Calculated properties

Within r2SCAN+SOC, Hf3TaSb4 [R3] (remark: doubtful) is found to have an energy of mixing from HfSb and TaSb in the P213 structure of -5.566 meV/atom.